Simulation summary

Crystal & Symmetry & Case & Theory & Remark & Result \\
\hline
Mg$_6$CdZnO$_8$ & P4/mmm & As$_{O}$ (next to 6 Mg), site fraction 1/16 & DFT-PBEsol & - & total spin moment m$_s$ of the cell 0.988 Bohr magnetons; largest local spin magnetic moment μ$_{spin}$ 0.259 Bohr magnetons \\
Na$_2$Cu$_2$TeO$_6$ & C2/m & neutral v$_{Cu}$, periodic cell with 33 atoms & DFT-r2SCAN & - & total spin moment m$_s$ of the cell 1 Bohr magnetons; largest local spin magnetic moment μ$_{spin}$ 0.667 Bohr magnetons \\
GeSi$_9$ & R3m & Ga$_{Si}$ (site 5 of 9), site fraction 1/36 & DFT-r2SCAN & doubtful: two programs disagree under PBEsol & total spin moment m$_s$ of the cell 0.482 Bohr magnetons \\
α-bismuth ferrite & - & La$_{Fe}$, site fraction 1/6 & vdW-DF2 & - & total spin moment m$_s$ of the cell 5 Bohr magnetons; largest local spin magnetic moment μ$_{spin}$ 3.893 Bohr magnetons \\
Hf$_2$ZrSe$_6$ & - & Ta$_{Hf}$ in a sheet, 16.7% Ta-doped & DFT-PBEsol & doubtful & total spin moment m$_s$ of the cell 0.494 Bohr magnetons; largest local spin magnetic moment μ$_{spin}$ 0.094 Bohr magnetons \\
TiO2 & C2221 & F substituting for O (site 3 of 3), 1 in 24 & DFT-PBEsol & doubtful & total spin moment m$_s$ of the cell 0.399 Bohr magnetons; largest local spin magnetic moment μ$_{spin}$ 0.100 Bohr magnetons \\
w-boron nitride & P6$_3$mc & neutral H$_{i}$, periodic cell with 36 atoms & DFT-PBEsol & - & total spin moment m$_s$ of the cell 1 Bohr magnetons; largest local spin magnetic moment μ$_{spin}$ 0.338 Bohr magnetons \\
Pb$_3$ZrTi$_2$O$_9$ & P4mm & Fe$_{Ti}$ (site 2 of 2), site fraction 1/4 & PBE+U & - & total spin moment m$_s$ of the cell 4 Bohr magnetons; largest local spin magnetic moment μ$_{spin}$ 3.471 Bohr magnetons \\
Ga$_5$PAs$_4$ & Cm & neutral As$_{Ga}$ (site 4 of 5), periodic cell with 30 atoms & PBE+D3(BJ) & - & total spin moment m$_s$ of the cell 0.000 Bohr magnetons; largest local spin magnetic moment μ$_{spin}$ 0.000 Bohr magnetons \\
Ge$_5$HfN$_8$ & I$\bar{4}$ & Sb$_{Ge}$ (site 2 of 2), site fraction 1/10 & DFT-PBE & doubtful & total spin moment m$_s$ of the cell 0.409 Bohr magnetons; largest local spin magnetic moment μ$_{spin}$ 0.062 Bohr magnetons \\
In4TeSeS2 & P3m1 & Sb substituting for S (site 2 of 2), 1 in 8 & DFT (LDA) & doubtful & total spin moment m$_s$ of the cell 0.001 Bohr magnetons; largest local spin magnetic moment μ$_{spin}$ 0.000 Bohr magnetons \\
gallium selenide (GaSe) & - & neutral Ga$_{Se}$ in a sheet, periodic cell with 36 atoms & DFT-r2SCAN & doubtful & total spin moment m$_s$ of the cell 1 Bohr magnetons \\
Mg$_4$TiSiO$_8$ & P3m1 & F$_{O}$ (site 1 of 4), 12.5% F-doped & DFT-r2SCAN & - & total spin moment m$_s$ of the cell 1 Bohr magnetons; largest local spin magnetic moment μ$_{spin}$ 0.653 Bohr magnetons \\
InGaO$_2$ & - & Cd$_{In}$ in a sheet, 11.1% Cd-doped & DFT-PBE & doubtful: the moment doesn't fit the electron count, so bands are partly filled on this k-mesh & total spin moment m$_s$ of the cell 0.500 Bohr magnetons; largest local spin magnetic moment μ$_{spin}$ 0.116 Bohr magnetons \\
WMo3Se6Te2 & P3m1 & neutral W-on-Se antisite (site 2 of 6), 36-atom cell & DFT-r2SCAN & doubtful: the moment doesn't fit the electron count, so bands are partly filled on this k-mesh & total spin moment m$_s$ of the cell 1.29 Bohr magnetons; largest local spin magnetic moment μ$_{spin}$ 0.768 Bohr magnetons \\
InNbO4 & P2/c & neutral In vacancy, 24-atom cell & DFT-r2SCAN & - & total spin moment m$_s$ of the cell 3 Bohr magnetons \\